First-principles data

Q: What does DD-PBE0 give for amorphous indium silicon oxide (In:Si = 5:1 in atomic ratio) with interstitial hydrogen (averaged over samples, Fermi level at E_C, chemical potential from ½H₂) (remark: a learned potential made the glass; the activation energy is too high, to judge by measurements on In-Ga-Zn oxides)?
A: The formation energy of the most stable site plus percolation barrier for migration, charge +1 is 0.43 eV.

Q: What does HSE give for interstitial H in amorphous In-Sn-Zn oxide (In:Sn:Zn = 3:1:2) (145-atom sample no. 5, Fermi level at the conduction band minimum, against ½H2) (remark: a learned potential made the glass; the activation energy is too high, to judge by measurements on In-Ga-Zn oxides)?
A: The formation energy of the most stable site plus percolation barrier for migration, charge +1 is -0.25 eV.

Task: estimate the HISS result for amorphous indium titanium oxide (In:Ti = 5:1 in atomic ratio) with interstitial hydrogen (simulation cell of 155 atoms, sample ID 5, Fermi level at the conduction band bottom, energies vs. ½H₂) (remark: a learned potential made the glass; the activation energy is too high, to judge by measurements on In-Ga-Zn oxides).
Answer: formation energy of the most stable site plus percolation barrier for migration, charge +1 0.66 eV

Task: estimate the HSE result for interstitial H in amorphous In2O3 (in cells of 150 atoms) (averaged over samples, Fermi level at E_C, chemical potential from ½H₂) (remark: a learned potential made the glass; the activation energy is too high, to judge by measurements on In-Ga-Zn oxides).
Answer: formation energy of the most stable site plus percolation barrier for migration, charge +1 -0.38 eV

Task: estimate the DD-PBE0 result for interstitial hydrogen in amorphous InGaZnO₄ (simulation cell of 168 atoms, sample ID 5, Fermi level at the conduction band bottom, energies vs. ½H₂) (remark: a learned potential made the glass; the activation energy is too high, to judge by measurements).
Answer: formation energy of the most stable site plus percolation barrier for migration, charge +1 0.63 eV

Task: estimate the HISS result for interstitial H in amorphous In-Al-Zn-O with an In:Al:Zn atomic ratio of 3:1:2 (simulation cell of 154 atoms, sample ID 3, Fermi level at the conduction band bottom, energies vs. ½H₂) (remark: a learned potential made the glass; the activation energy is too high, to judge by measurements on In-Ga-Zn oxides).
Answer: formation energy of the most stable site plus percolation barrier for migration, charge +1 0.68 eV

Q: What does DD-PBE0 give for interstitial H in amorphous In-Ga-Zn-O with an In:Ga:Zn atomic ratio of 1:1:2 (simulation cell of 162 atoms, sample ID 3, Fermi level at the conduction band bottom, energies vs. ½H₂) (remark: a learned potential made the glass; the activation energy is too high, to judge by measurements)?
A: The formation energy of the most stable site plus percolation barrier for migration, charge +1 is 0.51 eV.

Q: What does r²SCAN give for interstitial H in amorphous Ga-Zn oxide (Ga:Zn = 1:1) (162-atom sample no. 7, Fermi level at the conduction band minimum, against ½H2) (remark: a learned potential made the glass; the activation energy is too high, to judge by measurements)?
A: The formation energy of the most stable site plus percolation barrier for migration, charge +1 is 0.54 eV.

Task: estimate the HSE result for interstitial H in amorphous In-Ga-Zn oxide (In:Ga:Zn = 1:1:4) (156-atom sample no. 2, Fermi level at the conduction band minimum, against ½H2) (remark: a learned potential made the glass; the activation energy is too high, to judge by measurements).
Answer: formation energy of the most stable site plus percolation barrier for migration, charge +1 0.01 eV

Q: What does HSE06 (relaxed in HSE06) give for interstitial H in amorphous In-Sn-Zn-O with an In:Sn:Zn atomic ratio of 4:1:1 (simulation cell of 150 atoms, sample ID 6, Fermi level at the conduction band bottom, energies vs. ½H₂) (remark: a learned potential made the glass; the activation energy is too high, to judge by measurements on In-Ga-Zn oxides)?
A: The formation energy of the most stable site plus percolation barrier for migration, charge +1 is -0.02 eV.